Calculated properties

| crystal | symmetry | theory | result |
|---|---|---|---|
| SrZnCl4 | I41/a | r²SCAN+rVV10 | average vibrational frequency of the strontium atoms 110 1/cm; average vibrational frequency of the zinc atoms 151 1/cm; average vibrational frequency of the chlorine atoms 167 1/cm |
| MnGeTeO6 | No. 163 | r²SCAN+U | average vibrational frequency of the manganese atoms 165 1/cm; average vibrational frequency of the germanium atoms 283 1/cm; average vibrational frequency of the tellurium atoms 261 1/cm; average vibrational frequency of the oxygen atoms 491 1/cm |
| Cd2ZnSe3 | No. 44 | r²SCAN+rVV10 | average vibrational frequency of the cadmium atoms 101 1/cm; average vibrational frequency of the zinc atoms 142 1/cm; average vibrational frequency of the selenium atoms 153 1/cm |
| RbDy2CuSe4 | Cmcm | r²SCAN+rVV10 | average vibrational frequency of the rubidium atoms 91 1/cm; average vibrational frequency of the dysprosium atoms 100 1/cm; average vibrational frequency of the copper atoms 119 1/cm; average vibrational frequency of the selenium atoms 143 1/cm |
| GeSiTe3 | No. 162 | r²SCAN+rVV10 | average vibrational frequency of the germanium atoms 109 1/cm; average vibrational frequency of the silicon atoms 323 1/cm; average vibrational frequency of the tellurium atoms 95 1/cm |
| BaMgS2 | No. 59 | r²SCAN+rVV10 | average vibrational frequency of the barium atoms 84 1/cm; average vibrational frequency of the magnesium atoms 255 1/cm; average vibrational frequency of the sulfur atoms 209 1/cm |
| DyZnPO | No. 166 | r²SCAN | average vibrational frequency of the dysprosium atoms 128 1/cm; average vibrational frequency of the zinc atoms 148 1/cm; average vibrational frequency of the phosphorus atoms 289 1/cm; average vibrational frequency of the oxygen atoms 396 1/cm |
| HgGa4As4S | No. 160 | r²SCAN | average vibrational frequency of the mercury atoms 61 1/cm; average vibrational frequency of the gallium atoms 177 1/cm; average vibrational frequency of the arsenic atoms 185 1/cm; average vibrational frequency of the sulfur atoms 244 1/cm |
| Ag3P2O7 | No. 74 | r²SCAN | average phonon wavenumber 410 1/cm; first-moment Debye temperature 786 K; largest phonon band gap 170 1/cm; zero-point energy (ZPE) 76.2 meV per atom; constant-volume specific heat (Cv, 298 K) 0.429 kJ/(kg K) |
| α-AlF3 | - | r²SCAN | average vibrational frequency of the aluminum atoms 466 1/cm; average vibrational frequency of the fluorine atoms 363 1/cm |
| Cs3PO4 | No. 62 | r²SCAN | average vibrational frequency of the cesium atoms 67 1/cm; average vibrational frequency of the phosphorus atoms 611 1/cm; average vibrational frequency of the oxygen atoms 432 1/cm |
| K2PtF6 | No. 164 | r²SCAN | average vibrational frequency of the potassium atoms 116 1/cm; average vibrational frequency of the platinum atoms 189 1/cm; average vibrational frequency of the fluorine atoms 308 1/cm |